Crystal & Space group & System & Functional & Remark & Result & experiment \\
\hline
AlAs & - & - & DFT (PBE) & - & Hill shear modulus 40.69 GPa; VRH Young's modulus 101.5 GPa; C11 104.5 GPa; C12 47.94 GPa; C44 51.91 GPa; isotropic Poisson ratio (VRH) 0.247 & shear modulus 42.4 GPa, Young's modulus 116 GPa, C11 119.3 GPa (zinc blende, 300 K), C12 57.5 GPa (zincblende), C44 59.5 GPa (zinc blende, 300 K), Poisson's ratio 0.3 (zincblende) \\
LiAgO & P-42m, #111 & neutral vacancy on the lithium sublattice (V_Li), 24-atom supercell & DFT (PBE) & doubtful & net spin magnetization integrated over the cell 0.346 μ_B; highest spin moment of any atom 0.045 μ_B & - \\
Mg2HgZnSe4(010) surface & Cm, #8 & 4.2 Å slab & SevenNet-l3i5+D3(BJ) (machine-learned potential) & - & specific surface energy 0.4 J m-2 & - \\
CdSn3O4 & Amm2 & sheet, 1 layer & PBE+D3(BJ) & - & computed band gap 1.5 eV & - \\